1. C54 titanium disilicide(001) slab in Fddd, No. 70, thickness t = 4.3 Å: PBE+rVV10L work function φ 4.0 eV; vs lab value: TiSi2 (Fddd): work function = 3.95 eV
2. S7 Se1 W4, V(S)× (site 3 of 3) in a sheet, 36-atom supercell, elemental reference states: PET-MAD-S 1.6+D3(BJ) (machine-learned potential) defect formation enthalpy ΔHf 3.4 eV
3. Mg2 O6 Si1 Sn1 in Cc, No. 9: HSE06@PBE calculated energy gap 4.4 eV
4. Se1 Sn3 Te2 in C2/m, No. 12: MACE-MPA-0 (machine-learned potential) volume per atom 31 A^3/atom
5. MgIr2Si in Fm-3m: r²SCAN cell parameter a 5.981 Å, crystal density 13.56 g cm⁻³, mean NN distance 2.590 Å, shortest interatomic contact 2.590 Å
6. fluorite-type cobalt disilicide(111) slab, thickness t = 15.5 Å: r²SCAN E_surf 1.7 J m⁻²
7. Al1 N2 Sc1(11-20) slab in P3m1, No. 156, thickness t = 10.0 Å: LDA ionisation energy 4.5 eV
8. Ag1 F5 Li4 in R-3m, No. 166, Pb(Ag), on 1 of 4 sublattice sites: PBE+D3 calculated largest Eg near the Fermi energy 2.112 eV, calculated energy separation between the highest filled and lowest empty states 0.000 eV
9. Al1 As1 Ga1 N1 in P3m1, No. 156, V(N)×, 36-site supercell: LDA density of states N(E) averaged over approximately EF ± 0.4 eV 0.203 states/eV per atom
10. H4MnO2BrCl in Cm: RPBE (remark: doubtful) hole conductivity effective mass (directional harmonic mean) 1.849 m_e
11. Hf1 O6 Sr2 Zr1 in I4/m, No. 87: SevenNet-0 (machine-learned potential) (remark: doubtful: the cell and its end members may not have kept one structure) SrHfO₃–SrZrO₃ mixing energy (I4/mcm endmembers as reference) -0.607 meV atom⁻¹
12. Nb1 P1 S1(001) slab in Immm, No. 71, thickness t = 11.9 Å: PBEsol density of states N(E) averaged over approximately EF ± 0.2 eV 0.318 states/eV per atom
13. Co1 Na5 O2 S1 in P4/mmm, No. 123, Naᵢ×, 36-site supercell: PBE (remark: doubtful: the moment doesn't fit the electron count, so bands are partly filled on this k-mesh) total magnetization of the cell 7.588 μB, max. atomic spin moment ms 1.686 μB
14. Co2 Pd1 Pt1(110) slab in Pmmm, No. 47, thickness t = 8.7 Å: WC work function φ 5.1 eV
15. Hf1 Sc1 Si1 in P6₃/mmc, No. 194, V(Hf)×, 36-site supercell: PBEsol average outward displacement of the defect's nearest neighbors -0.022 Å, maximum atomic displacement in the host lattice 0.335 Å
16. C3 Nb1 Si2 in P3m1, No. 156, P(C) (next to 1 Nb and 3 Si), on 1 of 12 sublattice sites: rSCAN density of states N(E) averaged over approximately EF ± 0.4 eV 0.283 states/eV per atom
17. Si2CGe in Cm, (010) surface, 5.1 Å film: PBEsol density of states N(E) averaged over approximately EF ± 0.2 eV 0.396 states/eV per atom
18. C1 Ge1 Si6(010) slab in Cm, No. 8, thickness t = 9.3 Å: PBE mean NN distance 2.125 Å, slab thickness between the outermost nuclei 8.367 Å, shortest interatomic contact 1.802 Å
19. Ga1 In1 Se2 in P6₃mc, No. 186, free-standing 2D crystal, 2-layer stack: LDA cleavage energy 0.2 J m⁻²
20. As3 In4 Sb1 in P-43m, No. 215: r²SCAN G_Hill 25.76 GPa, modulus of elasticity (Hill average) 66.48 GPa, elastic modulus C11 75.76 GPa, elastic modulus C12 41.41 GPa, elastic modulus C44 33.80 GPa, Poisson's ratio (Voigt–Reuss–Hill average) 0.290
21. LaGaO3, (100) film, about 8 Å thick, with Se for the outermost O: PBEsol calculated minimum vertical band gap 1.129 eV
22. Hg1 S4 Se2 Zn5 in Cm, No. 8: Stillinger-Weber (force field) volume per atom 22 A^3/atom
23. zinc germanate (Zn₂GeO₄) in I-42d, No. 122, (110) slab, thickness t = 7.6 Å: PBEsol calculated minimum vertical band gap 2.326 eV; vs lab value: bulk Zn2GeO4 (R-3): band gap = 4.68 eV
24. hcp nickel in P6₃/mmc, No. 194, Pt(Ni), 2.78% Pt substitution: vdW-DF-C09 density of states N(E) averaged over approximately EF ± 0.4 eV 1.647 states/eV per atom, spin polarization near the Fermi level -67.27 %, total magnetization of the cell 22.23 μB, max. atomic spin moment ms 0.639 μB
25. Cd2 Mg1 S4 Zn1(11-20) slab in P3m1, No. 156, thickness t = 6.0 Å: PW91 ionisation energy 6.1 eV
26. Cr1 Fe1 Se1 Te1 in P3m1, No. 156: MACE-MPA-0 (machine-learned potential) elastic modulus C44 33.18 GPa, Poisson's ratio (Voigt–Reuss–Hill average) 0.286, longitudinal acoustic velocity (polycrystalline average) 3.448 km s⁻¹, transverse wave speed cT in a polycrystalline solid 1.888 km s⁻¹, Debye temperature from elastic wave velocities 233.3 K
27. boron phosphide (BP) in P-6m2, No. 187: LDA calculated largest Eg near the Fermi energy 0.549 eV, calculated energy separation between the highest filled and lowest empty states 0.549 eV; vs lab value: BP (zinc blende, F-43m): band gap = 2.0 eV
28. Hf2 S10 Zr3 in C2/m, No. 12: r2SCAN+D3(BJ) volume per atom 23 A^3/atom
29. Nb1 S4 W1 in Pm, No. 6, free-standing 2D crystal, 1L: PBE+D3(BJ) electron affinity (EA) 5.8 eV
30. Ga2 N3 Y1 in P3m1, No. 156, Al(Ga) (site 2 of 2), on 1 of 8 sublattice sites: HSE06 calculated largest Eg near the Fermi energy 2.572 eV, calculated energy separation between the highest filled and lowest empty states 2.572 eV
31. Cu3 Zn1(110) slab in Pmmm, No. 47, thickness t = 8.4 Å: PBEsol E_surf 1.4 J m⁻²
32. nickel arsenide (NiAs), film with its surfaces parallel to the (11-20) planes, ca. 7 Å thick, outermost nickel exchanged for iron: PBEsol density of states N(E) averaged over approximately EF ± 0.2 eV 0.755 states/eV per atom, spin polarization near the Fermi level -23.05 %, max. atomic spin moment ms 1.517 μB